First-principles data

Formula  Space group  System  Method  Result
Zr3AuN  Pm-3m  -  optB86b-vdW  calculated bandgap 0.00 eV
Ag2CuSn  Pmmn, orthorhombic  (100) surface plane, 4.6 Å thick  r2SCAN  workfunction 4.46 eV